Calculated properties

PBEsol gives Ba2MgAsSb [Cmc21] a lowest optical phonon frequency at Γ (imaginary shown as negative) of 51.12 1/cm.